First-principles data

## an O vacancy near the interface of amorphous HfO2 on amorphous Al2O3, 5.0 Å into the amorphous Al2O3 from interface 1, at a site bonded to 3 Al
DFT (r2SCAN) results
remark: one site in one model; includes a wider rearrangement of the stack; a lower state of another sort isn't counted; not converged with the cell's size; an unsure charge correction; a lower structure may be missing; the same calculation in HSE06 missed its lab check
+2/0 CTL referenced to the VBM of amorphous HfO2: 2.75 eV

## interstitial oxygen near the interface between amorphous HfO2 and the underlying amorphous SiO2, interface 1, 1.3 Å into a-HfO2, charge +1: bonded to 3 Hf, charge -2: bonded to 1 Hf + 1 Si
DFT (r2SCAN) results
remark: one site in one model; a metastable level in HSE06; the glass itself may hold the carrier; includes a wider rearrangement of the stack; not converged with the cell's size; its depth differs with its charge; the same calculation in HSE06 missed its lab check
-1/-2 CTL referenced to the VBM of amorphous HfO2: 0.37 eV